Simulation summary

Calculations on trigonal ordered Ta0.75Nb0.25S1.75Se0.25 (space group P3m1) with PBE+D3(BJ) (remark: doubtful) yield a DOS near EF (about ±0.4 eV) of 0.649 states/eV per atom.

Calculations on orthorhombic FeTe (space group Cmme) (at a (001) biaxial strain of -2.4%) with rev-vdW-DF2 yield a length of lattice vector a of 5.061 Å, a length of lattice vector b of 5.235 Å and a c of 6.411 Å.

Calculations on a (1 1 0) slab of L10 AuAg (space group P4/mmm) (10.3 Å thick film) with PBE yield a work function Φ of 4.65 eV.

Experiment gives bulk Bi2Te3 (R-3m) a smallest direct gap of 0.18 eV. With PBE+D3, we obtain for an ultrathin sheet of rhombohedral Bi2Te3 (space group R-3m) (2-layer-thick film) a theoretical minimum direct band gap of 0.644 eV.

Calculations on trigonal MoVS2Se2 (space group P3m1) with LDA yield a DOS near EF (about ±0.4 eV) of 0.409 states/eV per atom, a spin polarization near the Fermi level of -3.45 % and a maximum site-projected spin moment of 0.202 μB.

Calculations on a neutral Li interstitial in LiO (space group P-62m) (36-atom cell, Li-rich) with SCAN (remark: doubtful: it includes the strain energy of another functional's geometry) yield a formation enthalpy of 0.19 eV.

With PBEsol, we obtain for an ultrathin sheet of In4Ga2Se5S a length of lattice vector a of 3.877 Å, a length of lattice vector b of 20.18 Å and a height difference Δz between the highest and lowest atoms of 5.339 Å.

With PBEsol, we obtain for neutral interstitial Sb in monoclinic ordered InP0.25As0.5Sb0.25 (space group Pm) (32-atom cell, chemical potentials of the pure elements) (remark: doubtful) a formation enthalpy of 2.45 eV.

As measured, TiSi (Pnma) has a formation enthalpy of -159 kJ/mol. Calculations on FeB-type TiSi with PBE (remark: doubtful: it includes the strain energy of another functional's geometry) yield a formation energy per atom of -0.77 eV per atom.

With PBE, we obtain for a neutral I vacancy in a sheet of GeI2 (36-atom cell) a total spin magnetic moment of the cell of 1 μB and a maximum site-projected spin moment of 0.052 μB.

With rev-vdW-DF2, we obtain for a Fe atom occupying a Mg lattice site in rhombohedral MgIn2Se4 (space group R-3m) (1 out of 4) a maximum site-projected spin moment of 3.323 μB.

With LDA (VWN), we obtain for the (001) surface of AuCuIn (space group Cmcm) (11.3 Å film) a theoretical band-gap energy of 0.00 eV.

Calculations on a N atom occupying an O lattice site (next to 2 W) in tetragonal K2ZrWO6 (space group P4/mmm) (doped with 8.33% nitrogen) with PBEsol yield a length of lattice vector a of 4.036 Å, a c of 8.146 Å, an average of the 2 shortest interatomic distances from the doping site of 1.963 Å and a volumetric strain based on volume per atom of 0.410 %.

Calculations on neutral Ge on the C site in cubic Si4Ge3C (space group P-43m) (64-atom supercell) with r2SCAN yield a DOS near EF (about ±0.4 eV) of 0.046 states/eV per atom.

Calculations on orthorhombic CoAs (space group Pnma) with PBE yield a magnetization M of 0.13 μB per atom.

Calculations on an ultrathin sheet of monoclinic W4S3O5 (space group Cm) (2-layer-thick film) with HSEsol yield a theoretical band-gap energy of 1.42 eV.

Calculations on In2Ga2As3Sb (space group Pmm2) with PBEsol yield a length of lattice vector a of 4.241 Å, a length of lattice vector b of 8.454 Å, a c of 5.997 Å, a D_calc of 5.527 g/cm³, an avg. NN distance rNN of 2.548 Å and a mean bond length at the Ga site for 4-fold coordination of 2.536 Å.

With r2SCAN, we obtain for hexagonal Be5Zr (space group P6/mmm) a bulk modulus B0 of 129 GPa.

Experiment gives In (I4/mmm) a mean surface energy of 0.6 J/m². Calculations on a (1 1 1) slab of fcc In (10.7 Å thick film) with PET-OMAD-S (machine-learned potential) yield a γ_surf of 0.39 J/m².

Calculations on Si2GeN4 (space group Imma) with PBEsol yield a theoretical band-gap energy of 1.83 eV.

Experiment gives SbSeI (Pnma) a band gap of 1.61 eV (SbSI type). Calculations on orthorhombic SbSeI (space group Pnma) with HSE06@PBE yield a theoretical band-gap energy of 1.95 eV.

With MACE-MPA-0 (machine-learned potential), we obtain for rhombohedral Cd2TiSnO6 (space group R3) a formation energy per atom of -1.98 eV per atom.

With LDA, we obtain for a (1 0 0) slab of tetragonal ordered HgSe0.8Te0.2 (space group I-4m2) (8.8 Å thick film) (remark: doubtful: it includes the strain energy of another functional's geometry) a γ_surf of 0.29 J/m².

Calculations on a vanadium atom occupying a Ti lattice site (8-fold site) in hexagonal Ti5Ge3 (space group P63/mcm) (doped with 5% vanadium) with PBE yield a DOS near EF (about ±0.4 eV) of 0.729 states/eV per atom.

In experiments on SnS2 (P-3m1), the bulk modulus is 27.9 GPa. Calculations on cubic SnS2 (space group Fd-3m) with r2SCAN yield a bulk modulus B0 of 45 GPa.

Calculations on an ultrathin sheet of ordered Sn0.5Ge0.5STe0.75Se0.25 with PBEsol (remark: doubtful) yield a work function Φ of 5.38 eV.

Calculations on a (11-20) slab of hexagonal TiNbAlC (space group P-6m2) (6.2 Å thick film) with PBE yield a work function Φ of 3.41 eV.

Calculations on FeNiTe2 (space group P-3m1) with PBEsol yield a length of lattice vector a of 3.891 Å, a c of 5.213 Å, a D_calc of 8.982 g/cm³, an avg. NN distance rNN of 2.576 Å and a minimum atomic pair distance r_min of 2.566 Å.

As measured, NbC (Fm-3m) has a mean surface energy of 2.35 J/m². Calculations on the (001) surface of rock-salt NbC (space group Fm-3m) (17.8 Å film) with PBE (remark: doubtful: it includes the strain energy of another functional's geometry) yield a γ_surf of 1.37 J/m².

Experiment gives In2O3 (Ia-3) an ionisation energy of 8.15 eV. With PBE, we obtain for a (0001) slab of corundum-type In2O3 (7.4 Å thick film) an ionization potential of 6.60 eV.

With PBE+D3(BJ), we obtain for monoclinic BiSb3Se3Te3 (space group Cm) a length of lattice vector a of 7.241 Å, a length of lattice vector b of 4.181 Å and a c of 19.47 Å.

With PBE, we obtain for a (1 1 0) slab of zinc-blende Si0.5Ge0.5 (9.9 Å film with H-terminated surfaces) an electron affinity χ of 3.44 eV.